{"compound": "MgCaGe", "space_group": "No. 216", "method": "PET-OMAD-S (machine-learned potential)", "lowest optical phonon at the zone centre (negative if imaginary) [cm⁻¹]": 200.4}
{"compound": "Ni₂Ru₄NbTa", "space_group": "No. 139", "method": "HSE06", "lowest optical phonon at the zone centre (negative if imaginary) [cm⁻¹]": 92.18}
{"compound": "Sn₂S₃Se", "space_group": "No. 2", "system": "+1.6% biaxial strain in the (100) plane", "method": "r2SCAN+D3(BJ)", "lowest optical phonon at the zone centre (negative if imaginary) [cm⁻¹]": 68.91}
{"compound": "NiV₅", "space_group": "No. 65", "method": "PET-OMat-S (machine-learned potential)", "lowest optical phonon at the zone centre (negative if imaginary) [cm⁻¹]": 143.7}
{"compound": "LaBiRuAlO6", "space_group": "R3", "system": "at 12 GPa", "method": "r²SCAN", "lowest optical phonon at the zone centre (negative if imaginary) [cm⁻¹]": -859.6}
{"compound": "GaNiIr₂", "space_group": "No. 123", "method": "PET-OMat-S (machine-learned potential)", "lowest optical phonon at the zone centre (negative if imaginary) [cm⁻¹]": 54.72}
{"compound": "BaMgB2O5", "space_group": "C2", "system": "-1% biaxial strain in the (100) plane", "method": "r²SCAN", "lowest optical phonon at the zone centre (negative if imaginary) [cm⁻¹]": 119.5}
{"compound": "Co₃VS₄", "space_group": "No. 215", "method": "LDA", "lowest optical phonon at the zone centre (negative if imaginary) [cm⁻¹]": 123.9}
{"compound": "TlLaSe₂", "space_group": "No. 194", "method": "PET-OMAD-S (machine-learned potential)", "lowest optical phonon at the zone centre (negative if imaginary) [cm⁻¹]": 32.73}
{"compound": "NaLiCl₂", "space_group": "No. 122", "method": "r²SCAN", "lowest optical phonon at the zone centre (negative if imaginary) [cm⁻¹]": 79.20, "mean electronic relative permittivity": 2.216, "long-wavelength refractive index (mean over directions)": 1.488, "birefringence (extraordinary less ordinary index)": 0.000}
{"compound": "RuSc₂PbO₆", "space_group": "No. 146", "method": "SevenNet-l3i5 (machine-learned potential)", "lowest optical phonon at the zone centre (negative if imaginary) [cm⁻¹]": 84.09}
{"compound": "SnZrSi2O7", "space_group": "C2", "method": "PBEsol", "lowest optical phonon at the zone centre (negative if imaginary) [cm⁻¹]": 47.71, "mean electronic relative permittivity": 4.236, "long-wavelength refractive index (mean over directions)": 2.058}
{"compound": "ZrIr2", "space_group": "Cmmm", "method": "PBEsol", "lowest optical phonon at the zone centre (negative if imaginary) [cm⁻¹]": 87.42}
{"compound": "α-As2Te3", "space_group": "C2/m", "system": "-4.5% uniaxial strain along [001], other dimensions held", "method": "SevenNet-l3i5+D3(BJ) (machine-learned potential)", "lowest optical phonon at the zone centre (negative if imaginary) [cm⁻¹]": 35.12}
{"compound": "BiSrS₂Cl", "space_group": "No. 12", "system": "on the lattice of CaBiS2Cl", "method": "r²SCAN", "lowest optical phonon at the zone centre (negative if imaginary) [cm⁻¹]": 27.05, "mean electronic relative permittivity": 5.434, "long-wavelength refractive index (mean over directions)": 2.331}
{"compound": "PtMo", "space_group": "No. 51", "system": "-2.4% biaxial strain in the (010) plane", "method": "SevenNet-l3i5 (machine-learned potential)", "lowest optical phonon at the zone centre (negative if imaginary) [cm⁻¹]": 57.37}